We ran DFT-HSE06 on trigonal HgMg5S4Se2 in P3m1, trigonal and found that its calculated smallest direct gap is 2.237 eV.

When cubic dimagnesium carbide in Fm-3m, cubic (+2% [111] uniaxial strain, lateral dimensions fixed) is calculated with DFT-HSE06, the calculated smallest direct gap is 2.179 eV, the elastic strain energy is 2.872 meV/atom and the uniaxial stress σ (positive in tension) is 3.346 GPa.